First-principles data

* Zn3Ir (#194): r²SCAN ρλ along the worst axis 12.6 ×10⁻¹⁶ Ω m²
* Mo5WNb6 (#71): r²SCAN elastic shear modulus 77.7 GPa, Young's modulus 209 GPa, Poisson's ratio 0.35, density 10.1 g cm⁻³, bulk modulus 229 GPa, universal elastic anisotropy index 0.72